Computed values

HSE06 on r2SCAN geometries gives an In atom (neighbours O at 2.09, 2.11, 2.11, 2.14 and 2.22 Å; nearest metal Zn at 3.15 Å; 2.44 Å from the defect) at an O vacancy (charge +1; the missing O was bonded to 2 In, 1 Ga and 1 Zn; nearest metals In at 2.4 Å, In at 2.4 Å, Zn at 2.5 Å, Ga at 2.7 Å and Ga at 3.2 Å) in amorphous phase of In-Ga-Zn-O with 2:1:3 cation stoichiometry (remark: a learned potential made the glass; it may ionize in a larger cell; this form is never the stable one in HSE06) a s-like net spin within the atom's PAW radius of 0.006 electrons, an on-site p spin magnetisation within the PAW radius of 0.004 electrons and a local d spin magnetization in the PAW sphere of 0.001 electrons.

r2SCAN gives a Ga atom (neighbours O at 1.82, 1.82 and 1.87 Å; nearest metal In at 2.97 Å; 1.96 Å from the defect) with the most spin in its sphere at an O vacancy (charge +1; the missing O was bonded to 2 In and 1 Ga; nearest metals In at 2.0 Å, Ga at 2.0 Å, In at 2.7 Å, Ga at 2.9 Å and Zn at 3.3 Å) in low-density a-InGaZnO₄ model with ρ = 5.53 g·cm⁻³ (remark: a learned potential made the glass; this form is never the stable one in HSE06) a s-like net spin within the atom's PAW radius of 0.047 electrons, an on-site p spin magnetisation within the PAW radius of 0.075 electrons and a local d spin magnetization in the PAW sphere of 0.013 electrons.

LAK on r2SCAN geometries gives an In atom (neighbours O at 2.05, 2.08, 2.12 and 2.33 Å; nearest metal In at 3.26 Å; 2.1 Å from the defect) with the most spin in its sphere at an O vacancy holding one H (charge 0; as H on metal; the missing O was bonded to 3 In; nearest metals In at 1.6 Å, In at 2.1 Å, In at 2.4 Å, In at 3.1 Å and In at 3.8 Å) in amorphous In2O3 (remark: a learned potential made the glass; this form is never the stable one in HSE06) a s-like net spin within the atom's PAW radius of 0.056 electrons, an on-site p spin magnetisation within the PAW radius of 0.064 electrons and a local d spin magnetization in the PAW sphere of 0.007 electrons.

r2SCAN predicts that an In atom (neighbours O at 2.08, 2.14, 2.15, 2.15 and 2.27 Å; nearest metal Zn at 3.05 Å; 4.98 Å from the defect) at an O vacancy (charge +1; the missing O was bonded to 1 In and 2 Zn; nearest metals Zn at 1.9 Å, In at 2.0 Å, Zn at 2.9 Å, Zn at 3.3 Å and Zn at 3.4 Å) in a-InZnO (In:Zn = 1:2) (remark: a learned potential made the glass; it may ionize in a larger cell; this form is never the stable one in HSE06) has a s-like net spin within the atom's PAW radius of 0.002 electrons, an on-site p spin magnetisation within the PAW radius of 0.001 electrons and a local d spin magnetization in the PAW sphere of 0.000 electrons.

r2SCAN predicts that an O atom (neighbours Ga at 1.87 Å (which has 4 O), Ga at 1.88 Å (4 O), Ga at 1.99 Å (4 O); 2.62 Å from the defect) at an O vacancy (charge +1; the missing O was bonded to 1 Ga and 2 Zn; nearest metals Ga at 1.8 Å, Zn at 2.1 Å, Zn at 2.3 Å, Zn at 3.2 Å and Ga at 3.4 Å) in a-GaZnO (Ga:Zn = 1:2) (remark: a learned potential made the glass; it may ionize in a larger cell; this form is never the stable one in HSE06) has a s-like net spin within the atom's PAW radius of 0.012 electrons and an on-site p spin magnetisation within the PAW radius of 0.046 electrons.

LAK on r2SCAN geometries gives an O atom (neighbours Zn at 1.93 Å (which has 3 O), Zn at 1.97 Å (4 O), Zn at 1.98 Å (3 O), Zn at 2.07 Å (4 O); 6.03 Å from the defect) at an O vacancy holding one H (charge 0; as H on metal; the missing O was bonded to 1 In, 1 Ga and 2 Zn; nearest metals Zn at 1.9 Å, Ga at 2.0 Å, In at 2.1 Å, Zn at 2.3 Å and Zn at 3.4 Å) in amorphous phase of In-Ga-Zn-O with 1:1:2 cation stoichiometry (remark: a learned potential made the glass; it may ionize in a larger cell; this form is never the stable one in HSE06) a s-like net spin within the atom's PAW radius of 0.006 electrons and an on-site p spin magnetisation within the PAW radius of 0.043 electrons.

r2SCAN gives a Zn atom (neighbours O at 1.90, 1.93, 2.00 and 2.09 Å; nearest metal Ga at 2.85 Å; 5.06 Å from the defect) at an O vacancy (charge +1; the missing O was bonded to 2 Ga and 1 Zn; nearest metals Ga at 1.7 Å, Ga at 2.5 Å, Zn at 2.8 Å, Ga at 3.4 Å and Ga at 3.6 Å) in amorphous Ga-Zn oxide (Ga:Zn = 5:1) (remark: a learned potential made the glass; it may ionize in a larger cell; this form is never the stable one in HSE06) a s-like net spin within the atom's PAW radius of 0.005 electrons, an on-site p spin magnetisation within the PAW radius of 0.002 electrons and a local d spin magnetization in the PAW sphere of 0.000 electrons.

HSE06 on r2SCAN geometries predicts that an In atom (neighbours O at 2.06, 2.08, 2.12, 2.14 and 2.32 Å; nearest metal In at 3.24 Å; 4.77 Å from the defect) at an O vacancy (charge +1; the missing O was bonded to 2 Ga and 1 Zn; nearest metals Ga at 1.7 Å, Ga at 1.7 Å, Zn at 2.6 Å, Ga at 3.3 Å and Zn at 3.5 Å) in amorphous phase of In-Ga-Zn-O with 1:3:2 cation stoichiometry (remark: a learned potential made the glass; this form is never the stable one in HSE06) has a s-like net spin within the atom's PAW radius of 0.003 electrons, an on-site p spin magnetisation within the PAW radius of 0.002 electrons and a local d spin magnetization in the PAW sphere of 0.001 electrons.

r2SCAN predicts that an O atom (neighbours Ga at 1.83 Å (which has 4 O), Ga at 1.92 Å (3 O), Ga at 2.04 Å (5 O), Ga at 2.29 Å (6 O); 2.67 Å from the defect) at an O vacancy (charge +1; the missing O was bonded to 3 Ga; nearest metals Ga at 1.9 Å, Ga at 2.4 Å, Ga at 3.0 Å, Ga at 3.2 Å and Ga at 3.7 Å) in amorphous Ga₂O₃ (a-Ga₂O₃) (remark: a learned potential made the glass; this form is never the stable one in HSE06) has a s-like net spin within the atom's PAW radius of 0.008 electrons and an on-site p spin magnetisation within the PAW radius of 0.064 electrons.

HSE06 on r2SCAN geometries predicts that an O atom (neighbours Ga at 1.94 Å (which has 6 O), Ga at 1.98 Å (5 O), Ga at 2.12 Å (4 O), In at 2.20 Å (6 O); 3.1 Å from the defect) at an O vacancy (charge +1; the missing O was bonded to 2 In and 1 Ga; nearest metals Ga at 1.9 Å, In at 2.7 Å, Ga at 3.0 Å, Ga at 3.2 Å and In at 3.2 Å) in a-InGaO (In:Ga = 1:2) (remark: a learned potential made the glass; it may ionize in a larger cell; this form is never the stable one in HSE06) has a s-like net spin within the atom's PAW radius of 0.007 electrons and an on-site p spin magnetisation within the PAW radius of 0.050 electrons.

r2SCAN gives a Ga atom (neighbours O at 1.85, 1.87 and 1.89 Å; nearest metal Zn at 2.89 Å; 1.78 Å from the defect) with the most spin in its sphere at an O vacancy holding one H (charge 0; as H on metal; the missing O was bonded to 3 In and 1 Ga; nearest metals Zn at 1.7 Å, Ga at 1.8 Å, In at 2.5 Å, Zn at 2.9 Å and Zn at 3.5 Å) in amorphous phase of In-Ga-Zn-O with 3:1:2 cation stoichiometry (remark: a learned potential made the glass; this form is never the stable one in HSE06) a s-like net spin within the atom's PAW radius of 0.080 electrons, an on-site p spin magnetisation within the PAW radius of 0.092 electrons and a local d spin magnetization in the PAW sphere of 0.011 electrons.

r2SCAN gives an O atom (neighbours Ga at 1.82 Å (which has 4 O), Zn at 1.95 Å (3 O), Zn at 1.99 Å (4 O); 2.47 Å from the defect) at an O vacancy (charge +1; the missing O was bonded to 1 Ga and 3 Zn; nearest metals Zn at 1.4 Å, Zn at 2.1 Å, Zn at 2.2 Å, Ga at 2.3 Å and Zn at 3.4 Å) in amorphous Ga-Zn oxide (Ga:Zn = 1:5) (remark: a learned potential made the glass; this form is never the stable one in HSE06) a s-like net spin within the atom's PAW radius of 0.003 electrons and an on-site p spin magnetisation within the PAW radius of 0.036 electrons.